First-principles data

Crystal & Space group & System & Theory & Remark & Electron affinity [eV] \\
\hline
CrCdO6I & P312 & (11-20) surface, 5.1 Å film & r²SCAN+rVV10 & not the ground state & 5.2 \\